According to HSE06 hybrid DFT, Cu6AgNi (Pmm2, No. 25) (-1% biaxial strain parallel to (010)) has a volume per atom of 12.4 A^3/atom. According to HSE06 hybrid DFT, Ni5IrTaTi (Pmm2, No. 25) has a volume per atom of 12.2 A^3/atom. According to Stillinger-Weber (force field), Cd6Hg2S7Se (P3m1, No. 156) (+2% equibiaxial strain in (11-20), other strain components zero) has a strain energy Es of 9.052 meV per atom and an average of the two in-plane principal stresses (tension taken as positive) of 2.772 GPa. According to HSE06 hybrid DFT, LiNbN2 (R-3m) has a volume per atom of 12.3 A^3/atom. According to GAM, Sn4Co6Pd (P3m1, No. 156) has a N(E) within ~0.4 eV of EF of 1.066 states/eV per atom, a spin polarization near the Fermi level of -68.09 % and a highest spin moment of any atom of 1.842 μ_B. According to HISS, C3H3BrN2O3 (P2_1/m, No. 11) (-0.5% biaxial strain parallel to (001)) has an electron band mass of 3.66 m_0. At the EV93 level, Li2AgF3 (P-3m1) (at 3 GPa) shows an optical absorption threshold at 10 per micron of 4.201 eV, a reflectance at 589 nm of 7.214 %, a n(589 nm) of 1.734, an extinction coefficient at 589 nm of 0.000, a n(193 nm) of 1.576 and an extinction coefficient at 193 nm of 0.688. According to HSE06 hybrid DFT, MgLa2C2 (I4/mmm) has a N(E) within ~0.2 eV of EF of 0.384 states/eV per atom.